When ordered LuAl0.5Ga0.5O3 (Cm) is calculated with DFT-PBEsol (remark: doubtful: the cell and its end members may not have kept one structure), the ΔH_mix relative to AlGa3O6 (Cm) and Lu3AlO6 (Cm) is 10.98 meV atom⁻¹.
We ran DFT-r2SCAN on a (11-20)-oriented surface of CuCrS2 (copper chromium disulfide) (R3m) (6.9 Å film) and found that its IP is 5.05 eV.